DFT-r2SCAN gives the (101) Cu<sub>2</sub>GaAlS<sub>4</sub> surface (I-4) a surface formation energy of 0.6 J/m^2. DFT-r2SCAN predicts that the (012) Dy<sub>4</sub>HgS<sub>2</sub> surface (Cmcm) has a surface formation energy of 1.1 J/m^2. DFT-r2SCAN gives the (0001) KMgP surface (P6<sub>3</sub>/mmc) (remark: may be polar) a surface formation energy of 0.7 J/m^2. DFT-r2SCAN predicts that the (010) Ba<sub>3</sub>WN<sub>4</sub> surface (Pbca) has a surface formation energy of 0.7 J/m^2.